Simulation summary

With r²SCAN, we obtain for a V(Mg)^× center (next to 3 Ir, 7 Mg and 4 Pd) in Pd2IrMg6 (P-3m1) (relative to the pure elements, supercell of 36 atoms) (remark: doubtful) an E_f of 0.12 eV.

With PET-OMAD-S (machine-learned potential), we obtain for PtCaGe (Imm2) a frequency of the lowest Γ-point optical mode (negative values denote imaginary frequencies) of 73.57 cm^-1.

With r²SCAN, we obtain for ordered ZrNb1.5Ta0.5Ge2 (Pm) an electronic density of states near the Fermi level (within about 0.4 eV) of 0.347 states/eV per atom and a formation energy referenced to the P4/m phases of Zr5TaGe4 and Nb5TaGe4 of -7.135 meV atom⁻¹.

With r²SCAN, we obtain for a V(Ti)^× center (14-fold site) in Al2NiTi6 (P-62m) (relative to the pure elements, supercell of 27 atoms) an E_f of 3.02 eV.

With r²SCAN, we obtain for InPd2Hf (P4/mmm) (at a (001) biaxial strain of +1.6%, indices referred to the ordered structure's axes) an electronic density of states near the Fermi level (within about 0.4 eV) of 0.468 states/eV per atom.

With r²SCAN, we obtain for a Ru3Ta2(110) slab (I4/mmm) (film 8.9 angstroms in thickness) an electronic density of states near the Fermi level (within about 0.2 eV) of 0.859 states/eV per atom.

With HSE06, we obtain for a Sc(V) center in VMg2O4 (Fd-3m) (site fraction 1/4) a total magnetic moment per cell of 2 μ_B and a maximum spin magnetic moment on a single atom of 0.809 μ_B.

Calculations on In2Ti6N (P-3m1) with r²SCAN yield a mean atomic volume of 16.2 Å^3/atom.

With PET-MAD-S 1.6 (machine-learned potential), we obtain for BeGeAs2 (I-42d) a mean atomic volume of 19.9 Å^3/atom.

Calculations on a V(In)^× center in In4Au3 (I-43d) (28 atoms per supercell) with r²SCAN yield a mean radial displacement of the defect's first coordination shell (positive outward) of -0.037 angstrom and a largest atomic shift in the host crystal of 0.490 angstrom.

With GGA-PBEsol, we obtain for ordered Ba0.5Ca0.5MgPH (Imma) an E_form of -0.80 eV per atom.

With r²SCAN, we obtain for a N(i)^× center in Ti5GeSi2 (Fmmm) (relative to the pure elements, supercell of 32 atoms) an E_f of -1.27 eV.

With LDA, we obtain for a (110) film of ScPt2In (about 9 Å thick) (remark: doubtful) an E_vac − EF of 4.39 eV.

Calculations on a (110)-oriented slab of RhTiAs (thickness ≈ 8 Å, indices referred to the ordered cell, P substituted for the outermost As) with WC yield an ionization potential of 3.69 eV.

Calculations on SnPb5S4Se2 (P-3m1) with MS2 (remark: doubtful: the gap is so narrow that the bands may be inverted) yield a hole effective mass mh* harmonically averaged over directions of 0.112 m₀.

With vdW-DF-cx, we obtain for La2CoAl8 (P4/mmm) an electronic density of states near the Fermi level (within about 0.4 eV) of 0.360 states/eV per atom.

With GGA-PBEsol, we obtain for the (100) facet of AgSbS2 (silver antimony sulfide) (P4mm) (film 5.5 angstroms in thickness) an EA of 4.19 eV.

Calculations on a RhTaZr2(110) slab (P4/mmm) (film 4.6 angstroms in thickness) with HSE06 yield an E_vac − EF of 3.82 eV.

Calculations on a Hf(Ta) center (site 2 of 2) in ordered Ta0.625Nb0.375C (P4/mmm) (site fraction 1/10) with HSE06 yield a ΔE_sub of -0.73 eV.

Calculations on Ga substituting for Ta in TaB2 (P-3m1) (1 in 18) with r2SCAN+rVV10 yield a ΔE_sub of 4.13 eV.

Calculations on Mn substituting for In in rock-salt InAs (Fm-3m) (1 in 16) with HSE06 (remark: doubtful) yield a ΔE_sub of -0.26 eV.

With HSE06, we obtain for an Al(Ga) center in GaCu2Zr (Fm-3m) (site fraction 1/8) an electronic density of states near the Fermi level (within about 0.4 eV) of 0.247 states/eV per atom.

With HSE06, we obtain for the (100) surface of HfGe2 (Cmcm) (9.5 Å film) (remark: doubtful: the cell's symmetry or starting geometry may have kept it from a lower structure) an E_vac − EF of 4.57 eV.

With HISS, we obtain for a Mo5W4Zr(101) slab (P4/mmm) (film 12.4 angstroms in thickness) an E_vac − EF of 3.88 eV.